normal spinel In2MgO4, neutral oxygen vacancy, 28-atom host supercell, chemical potentials taken from the elemental phases by DFT-PBEsol => ΔE_f 4.37 eV
AgNb3 (P2/m), neutral niobium vacancy (site 1 of 2), Nb-rich case, periodic cell with 32 atoms by PET-OMAD-S (machine-learned potential) => ΔE_f 1.86 eV
HfZrO4 (P-4m2), neutral Zr vacancy, 24-atom cell, from the pure elements by MACE-MPA-0+D3(BJ) (machine-learned potential) => ΔE_f 16.14 eV
HfZrN2O (Cm), neutral Hf vacancy (site 1 of 3), 30-atom cell, from the pure elements by DFT (LDA) (remark: doubtful: it includes the strain energy of another functional's geometry) => ΔE_f 9.94 eV
Mg3O5Zn2 (R-3m), neutral zinc vacancy, 40-atom host supercell, chemical potentials taken from the elemental phases by DFT (r2SCAN) (remark: doubtful: it includes the strain energy of another functional's geometry) => ΔE_f 5.98 eV
AlLaO3 (Cmcm), neutral aluminum vacancy (site 1 of 2), 30-atom host supercell, chemical potentials taken from the elemental phases by DFT-PBEsol => ΔE_f 12.05 eV
Al2O4Zn spinel, neutral oxygen vacancy, 28-atom host supercell, chemical potentials taken from the elemental phases by PBEsol+D3(BJ) (remark: doubtful: it includes the strain energy of another functional's geometry) => ΔE_f 6.34 eV
Al4Ba (I4/mmm), neutral aluminum vacancy (5-fold site), Al-rich case, periodic cell with 45 atoms by PBE+D3(BJ) (remark: doubtful: it includes the strain energy of another functional's geometry) => ΔE_f 1.47 eV